rev-vdW-DF2 gives SiH3SiH_ads → SiH3_ads + SiH_ads on ScSi(010) (Sc/Si-term., c < a < b) (remark: the saddle has no imaginary mode on a rigid slab) a breaking Si–Si bond length in the transition state of 3.12 Å, a Bader charge on the adsorbate in the transition state (net) of -1.49 e and a ZPE(TS) − ZPE(reactant state) of -0.04 eV.

rev-vdW-DF2 gives Si3H8* splitting into SiH3SiH2* and SiH3* on the (112) facet of tetragonal WSi2, Si-terminated, with 4.8 CH3 per nm² preadsorbed (1.24 nm² surface supercell) (remark: the barrier may be too high, as the path starts above the reactants' lowest state; the layer rearranges into a higher form than its reference, and a lower one may exist; DFT didn't follow the whole path) a breaking Si–Si bond length in the transition state of 2.55 Å, an imaginary frequency of the transition state (magnitude, rigid slab) of 175 cm-1, a Bader charge on the adsorbate in the transition state (net) of 0.00 e and a ZPE(TS) − ZPE(reactant state) of -0.03 eV.